Calculated properties

Within PBE, ordered Ge0.5Si0.5O2 (I-4, No. 82) (+2.25% biaxial strain in the (001) plane, other dimensions held) is found to have a low-frequency dielectric constant of 4.5.
Within LDA, Na2PdC2 (P-3m1, No. 164) (+2.4% biaxial strain in the (0001) plane) (remark: doubtful) is found to have a low-frequency dielectric constant of 13.1.
rutile hafnium oxide (P42/mnm, No. 136) (+1.6% biaxial strain in the (001) plane, other dimensions held) was studied in PBEsol, where its low-frequency dielectric constant equals 29.8. Experimentally, unstrained HfO2 (phase not stated) has a static permittivity of 21 (approximate value).
Within PBE+D3(BJ)-ATM, w-boron nitride (P63mc, No. 186) is found to have a low-frequency dielectric constant of 6.8. In the lab, BN (phase not stated) shows a static permittivity of 7.1.